DFT results

Within r²SCAN, an O atom (bonded to 2 In and 2 Ga; 3.85 Å from the defect) at interstitial H (charge +1; as a hydroxyl; nearest metals Ga at 2.4 Å, Ga at 2.5 Å, In at 2.6 Å, Ga at 2.9 Å and In at 3.3 Å) in In-Ga-O in the amorphous phase (In:Ga at. ratio 1:2) (remark: such values missed their lab check; a learned potential made the glass; includes a lasting rearrangement of the glass) is found to have a C_Q (e²qQ/h) of ¹⁷O of -2.41 MHz and a quadrupolar asymmetry of 0.85.

An O atom (bonded to 1 In, 1 Ga and 1 Zn; 2.57 Å from the defect) at an O vacancy (charge 0; the missing O was bonded to 1 In, 1 Ga and 1 Zn; nearest metals In at 1.8 Å, Ga at 2.5 Å, Zn at 2.6 Å, Zn at 2.7 Å and In at 3.3 Å) in amorphous phase of In-Ga-Zn-O with 3:2:1 cation stoichiometry was studied in LAK on r²SCAN geometries (remark: such values missed their lab check; a learned potential made the glass; it may ionize in a larger cell), where its C_Q (e²qQ/h) of ¹⁷O equals 4.67 MHz.

An O atom (bonded to 3 Ga at 1.85 to 2.00 Å) in Ga-Zn-O in the amorphous phase (Ga:Zn at. ratio 5:1) (sample 4, generated by quenching, no defect introduced) was studied in HSE06 on r²SCAN geometries (remark: such values missed their lab check; a learned potential made the glass), where its C_Q (e²qQ/h) of ¹⁷O equals 4.38 MHz.

An O atom (bonded to 2 In, 1 Ga and 1 Zn; 2.67 Å from the defect) at an O vacancy with one H 2.6 Å away (charge -1; as H on metal; the missing O was bonded to 2 In and 2 Zn; the metals nearest to the vacant site are In at 1.6 Å, In at 2.0 Å, Zn at 2.2 Å, Zn at 2.3 Å and Ga at 3.4 Å) in low-density a-InGaZnO₄ model with ρ = 5.24 g·cm⁻³ was studied in LAK on r²SCAN geometries (remark: such values missed their lab check; a learned potential made the glass; metals trap two of the electrons, and in HSE06 such forms are almost never as stable as charge +1), where its C_Q (e²qQ/h) of ¹⁷O equals 2.78 MHz.

An O atom (bonded to 4 Zn; 3.33 Å from the defect) at an O vacancy (charge 0; the missing O was bonded to 4 Zn; nearest metals Zn at 1.3 Å, Zn at 1.7 Å, Zn at 1.8 Å, Zn at 2.9 Å and Zn at 3.5 Å) in Ga-Zn-O in the amorphous phase (Ga:Zn at. ratio 1:5) was studied in r²SCAN (remark: such values missed their lab check; a learned potential made the glass), where its C_Q (e²qQ/h) of ¹⁷O equals -1.91 MHz and its quadrupolar asymmetry equals 0.67.

Within HSE06 on r²SCAN geometries, an O atom (bonded to 4 Zn at 1.88 to 1.98 Å) in amorphous In-Zn oxide (In:Zn = 1:3) (defect-free, quenched sample 6) (remark: such values missed their lab check; a learned potential made the glass) is found to have a C_Q (e²qQ/h) of ¹⁷O of 1.12 MHz.

An O atom (bonded to 3 Ga; 2.88 Å from the defect) at an O vacancy holding two H (charge +2; as one H on metal and a hydroxyl; the missing O was bonded to 3 Ga; nearest metals Ga at 1.8 Å, Ga at 2.1 Å, Ga at 2.1 Å, Ga at 3.1 Å and Ga at 3.6 Å) in In-Ga-O in the amorphous phase (In:Ga at. ratio 1:5) was studied in LAK on r²SCAN geometries (remark: such values missed their lab check; a learned potential made the glass), where its C_Q (e²qQ/h) of ¹⁷O equals 5.19 MHz.

An O atom (bonded to 1 In and 2 Ga; 3.36 Å from the defect) at interstitial H (charge -1; as a hydroxyl; nearest metals In at 2.6 Å, Ga at 2.6 Å, In at 2.7 Å, Ga at 2.8 Å and In at 2.8 Å) in amorphous phase of In-Ga-Zn-O with 2:3:1 cation stoichiometry was studied in HSE06 on r²SCAN geometries (remark: such values missed their lab check; a learned potential made the glass; metals trap two of the electrons, and in HSE06 such forms are almost never as stable as charge +1; includes a lasting rearrangement of the glass), where its C_Q (e²qQ/h) of ¹⁷O equals 5.34 MHz.

An O atom (bonded to 1 In and 2 Ga at 1.89 to 2.17 Å) in In-Ga-O in the amorphous phase (In:Ga at. ratio 1:1) (sample 6, generated by quenching, no defect introduced) was studied in HSE06 on r²SCAN geometries (remark: such values missed their lab check; a learned potential made the glass), where its C_Q (e²qQ/h) of ¹⁷O equals 4.26 MHz.

An O atom (bonded to 4 In; 2.61 Å from the defect) at an O vacancy (charge +2; the missing O was bonded to 4 In; nearest metals In at 2.1 Å, In at 2.4 Å, In at 2.6 Å, In at 3.1 Å and In at 3.1 Å) in In-Zn-O in the amorphous phase (In:Zn at. ratio 5:1) was studied in LAK on r²SCAN geometries (remark: such values missed their lab check; a learned potential made the glass), where its C_Q (e²qQ/h) of ¹⁷O equals -1.06 MHz.

An O atom (bonded to 4 In; 3.73 Å from the defect) at an O vacancy (charge +2; the missing O was bonded to 4 In; nearest metals In at 2.5 Å, In at 2.6 Å, In at 2.7 Å, In at 2.8 Å and Ga at 2.9 Å) in In-Ga-O in the amorphous phase (In:Ga at. ratio 3:1) was studied in r²SCAN (remark: such values missed their lab check; a learned potential made the glass), where its C_Q (e²qQ/h) of ¹⁷O equals 2.29 MHz and its quadrupolar asymmetry equals 0.53.

Within r²SCAN, an O atom (bonded to 3 Ga; 3.29 Å from the defect) at interstitial H (charge -1; as H on metal; nearest metals Ga at 1.6 Å, Ga at 1.8 Å, Ga at 3.3 Å, Ga at 3.3 Å and Ga at 3.4 Å) in Ga₂O₃ in the amorphous state (remark: such values missed their lab check; a learned potential made the glass; usually not the lowest form at this charge) is found to have a C_Q (e²qQ/h) of ¹⁷O of 4.36 MHz and a quadrupolar asymmetry of 0.44.

Within LAK on r²SCAN geometries, an O atom (bonded to 3 In and 1 Zn; 3.14 Å from the defect) at interstitial H (charge -1; as H on metal; nearest metals Zn at 1.6 Å, Zn at 1.8 Å, Zn at 2.5 Å, In at 2.9 Å and Zn at 3.3 Å) in In-Zn-O in the amorphous phase (In:Zn at. ratio 1:2) (remark: such values missed their lab check; a learned potential made the glass; usually not the lowest form at this charge) is found to have a C_Q (e²qQ/h) of ¹⁷O of -1.91 MHz.

Within HSE06 on r²SCAN geometries, an O atom (bonded to 3 In and 1 Zn; 3.54 Å from the defect) at interstitial H (charge +1; as a hydroxyl; nearest metals In at 2.5 Å, Ga at 2.5 Å, In at 2.6 Å, In at 2.7 Å and Zn at 2.8 Å) in amorphous phase of In-Ga-Zn-O with 3:1:2 cation stoichiometry (remark: such values missed their lab check; a learned potential made the glass) is found to have a C_Q (e²qQ/h) of ¹⁷O of -2.69 MHz.

Within LAK on r²SCAN geometries, an O atom (bonded to 2 In and 2 Ga; 3.21 Å from the defect) at an O vacancy (charge 0; the missing O was bonded to 1 In and 3 Zn; nearest metals In at 1.4 Å, Zn at 1.9 Å, Zn at 2.0 Å, Zn at 2.2 Å and Zn at 3.2 Å) in amorphous In-Ga-Zn oxide (In:Ga:Zn = 2:1:3) (remark: such values missed their lab check; a learned potential made the glass) is found to have a C_Q (e²qQ/h) of ¹⁷O of -3.32 MHz.

Within LAK on r²SCAN geometries, an O atom (bonded to 3 In and 1 Zn; 3.28 Å from the defect) at interstitial H (charge +1; as a hydroxyl; nearest metals Zn at 2.4 Å, In at 2.6 Å, In at 2.8 Å, In at 2.9 Å and In at 3.0 Å) in In-Zn-O in the amorphous phase (In:Zn at. ratio 2:1) (remark: such values missed their lab check; a learned potential made the glass; the structure isn't a minimum in HSE06) is found to have a C_Q (e²qQ/h) of ¹⁷O of 3.06 MHz.

Within LAK on r²SCAN geometries, an O atom (bonded to 1 In, 2 Ga and 1 Zn; 3.18 Å from the defect) at an O vacancy (charge +2; the missing O was bonded to 1 In and 2 Ga; nearest metals Ga at 2.0 Å, In at 2.4 Å, Ga at 3.0 Å, Ga at 3.1 Å and Ga at 3.2 Å) in amorphous In-Ga-Zn oxide (In:Ga:Zn = 1:2:1) (remark: such values missed their lab check; a learned potential made the glass) is found to have a C_Q (e²qQ/h) of ¹⁷O of 2.11 MHz.

An O atom (bonded to 2 In and 3 Zn; 3.18 Å from the defect) at an O vacancy with one H 2.2 Å away (charge -1; as H on metal; the missing O was bonded to 2 In and 1 Zn; the metals nearest to the vacant site are In at 1.6 Å, In at 1.8 Å, Zn at 2.3 Å, In at 3.2 Å and In at 3.3 Å) in In-Zn-O in the amorphous phase (In:Zn at. ratio 1:1) was studied in r²SCAN (remark: such values missed their lab check; a learned potential made the glass; the structure isn't a minimum in HSE06; it may ionize in a larger cell; metals trap two of the electrons, and in HSE06 such forms are almost never as stable as charge +1), where its C_Q (e²qQ/h) of ¹⁷O equals -1.95 MHz and its quadrupolar asymmetry equals 0.86.

An O atom (bonded to 3 In and 1 Ga; 3.54 Å from the defect) at an O vacancy holding one H (charge +1; as H on metal; the missing O was bonded to 4 In; nearest metals In at 2.1 Å, In at 2.2 Å, In at 2.6 Å, In at 2.6 Å and In at 3.7 Å) in amorphous In-Ga-Zn oxide (In:Ga:Zn = 3:1:1) was studied in r²SCAN (remark: such values missed their lab check; a learned potential made the glass), where its C_Q (e²qQ/h) of ¹⁷O equals 2.59 MHz and its quadrupolar asymmetry equals 0.39.

An O atom (bonded to 3 Ga; 3.08 Å from the defect) at an O vacancy (charge +2; the missing O was bonded to 2 Ga and 1 Zn; nearest metals Zn at 1.8 Å, Ga at 2.1 Å, Ga at 2.6 Å, Zn at 3.0 Å and Ga at 3.3 Å) in amorphous Ga-Zn oxide (Ga:Zn = 2:1) was studied in LAK on r²SCAN geometries (remark: such values missed their lab check; a learned potential made the glass), where its C_Q (e²qQ/h) of ¹⁷O equals 6.00 MHz.

An O atom (bonded to 2 Ga and 1 Zn; 3.29 Å from the defect) at an O vacancy (charge +2; the missing O was bonded to 1 Ga and 2 Zn; nearest metals Zn at 1.8 Å, Ga at 1.9 Å, Zn at 2.2 Å, Ga at 3.1 Å and Zn at 3.4 Å) in amorphous Ga-Zn oxide (Ga:Zn = 1:2) was studied in r²SCAN (remark: such values missed their lab check; a learned potential made the glass; includes a lasting rearrangement of the glass), where its C_Q (e²qQ/h) of ¹⁷O equals 5.34 MHz and its quadrupolar asymmetry equals 0.59.

An O atom (bonded to 2 In, 1 Ga and 1 Zn; 2.76 Å from the defect) at an O vacancy holding two H (charge +2; as one H on metal and a hydroxyl; the missing O was bonded to 1 In, 1 Ga and 1 Zn; nearest metals Ga at 1.7 Å, In at 2.3 Å, Zn at 2.4 Å, In at 3.3 Å and Zn at 3.4 Å) in amorphous phase of In-Ga-Zn-O with 2:1:2 cation stoichiometry was studied in HSE06 on r²SCAN geometries (remark: such values missed their lab check; a learned potential made the glass), where its C_Q (e²qQ/h) of ¹⁷O equals 4.57 MHz.

Within HSE06 on r²SCAN geometries, an O atom (bonded to 1 Ga and 2 Zn; to 2 Ga and 1 Zn without the defect; 2.74 Å from the defect) at an O vacancy holding one H (charge +1; as H on metal; the missing O was bonded to 1 Ga and 3 Zn; nearest metals Zn at 1.9 Å, Zn at 1.9 Å, Ga at 2.4 Å, Zn at 3.0 Å and Ga at 3.4 Å) in amorphous phase of In-Ga-Zn-O with 1:3:2 cation stoichiometry (remark: such values missed their lab check; a learned potential made the glass) is found to have a C_Q (e²qQ/h) of ¹⁷O of 4.65 MHz.

An O atom (bonded to 3 In and 1 Ga at 1.94 to 2.34 Å) in In-Ga-O in the amorphous phase (In:Ga at. ratio 2:1) (sample 6, generated by quenching, no defect introduced) was studied in r²SCAN (remark: such values missed their lab check; a learned potential made the glass), where its C_Q (e²qQ/h) of ¹⁷O equals -2.62 MHz and its quadrupolar asymmetry equals 0.75.

Within LAK on r²SCAN geometries, an O atom (bonded to 1 Ga and 2 Zn; to 1 Ga and 3 Zn without the defect; 3.63 Å from the defect) at interstitial H (charge -1; as a hydroxyl; nearest metals Zn at 2.5 Å, Ga at 2.5 Å, Zn at 2.5 Å, Ga at 2.6 Å and Ga at 3.0 Å) in amorphous Ga-Zn oxide (Ga:Zn = 1:1) (remark: such values missed their lab check; a learned potential made the glass; metals trap two of the electrons; includes a lasting rearrangement of the glass; the sign means little, as η is near 1) is found to have a C_Q (e²qQ/h) of ¹⁷O of -3.10 MHz.

Within LAK on r²SCAN geometries, an O atom (bonded to 2 Ga and 1 Zn; to 2 Ga and 2 Zn without the defect; 3.12 Å from the defect) at an O vacancy holding one H (charge -1; as H on metal; the missing O was bonded to 1 In, 1 Ga and 2 Zn; nearest metals Ga at 1.7 Å, Zn at 1.9 Å, Zn at 1.9 Å, In at 2.6 Å and Ga at 3.2 Å) in amorphous phase of In-Ga-Zn-O with 4:2:3 cation stoichiometry (remark: such values missed their lab check; a learned potential made the glass; metals trap two of the electrons, and in HSE06 such forms are almost never as stable as charge +1) is found to have a C_Q (e²qQ/h) of ¹⁷O of 2.32 MHz.

An O atom (bonded to 1 Ga and 2 Zn; 3.72 Å from the defect) at interstitial H (charge -1; as H on metal; nearest metals Ga at 1.6 Å, Ga at 2.0 Å, Ga at 2.9 Å, In at 3.0 Å and Zn at 3.3 Å) in amorphous In-Ga-Zn oxide (In:Ga:Zn = 1:3:6) was studied in LAK on r²SCAN geometries (remark: such values missed their lab check; a learned potential made the glass; usually not the lowest form at this charge), where its C_Q (e²qQ/h) of ¹⁷O equals 5.05 MHz.